First-principles data

We ran r2SCAN+rVV10 on the etch step F(g) → F (on the site's neighbour Si), with the surface's Si-Si (the named bond) parted (the first reaction of F• near the Si-Si chain bond of (*Si)(*SiH)SiF2; once the site has reacted with 1 HF) on (110) surface of silicon with every outermost atom terminated by a single hydrogen atom (1.25 nm² cell) and found that its shift in the cell's outward dipole moment in the adsorbed-product state, referenced to the surface before the step is -0.06 e Å.
When the etch step (*Ge)GeHF2 + HF(g) → *GeH + GeHF3(g) (HF breaking the last Ge-Ge back bond) on Ge(111), with one H on each top Ge atom (1.25 nm² cell) is calculated with r2SCAN+rVV10, the Δμ⊥ per cell (initial surface → TS, outward positive) is 0.05 e Å, the Hirshfeld partial charge on the reacting fluorine in the transition state is -0.22 e, the Hirshfeld partial charge on the reacting hydrogen in the transition state is 0.02 e and the Δμ⊥ per cell (outward positive, post-step minus pre-step surface, any gas product gone) is 0.27 e Å.
When the etch step (*O)3Si(OCH3) + HF(g) → (*O)2SiF(OCH3) + *OH (HF breaking the Si-O back bond) on α-cristobalite SiO2(101) surface with 4.9 OCH3 groups per nm² (1.63 nm² cell) is calculated with r2SCAN+rVV10 (remark: the product has a lower form), the shift in the cell's outward dipole moment in the adsorbed-product state, referenced to the surface before the step is 0.04 e Å.
When the etch step (*NH)2(*O)SiF + HF(g) → (*NH)2SiF2 + *OH (HF breaking the Si-O back bond, with a neighbouring group of the surface as the proton's relay) on a-Si2N2O with coverages of 1.7 nm⁻² for NH2, 3.4 nm⁻² for OH and 3.4 nm⁻² for NH (at the Si that starts bonded to F at 1.59, O at 1.64, N at 1.69 and N at 1.71 Å, whose 1.64 Å bond breaks, 1.18 nm² cell) is calculated with r2SCAN+rVV10 (remark: its edge-sharing tetrahedra may be unusually reactive; one patch of a glass that a learned potential made; one site of one small amorphous model; the surface is metastable, as it has a lower form), the shift in the cell's outward dipole moment in the adsorbed-product state, referenced to the surface before the step is -0.25 e Å.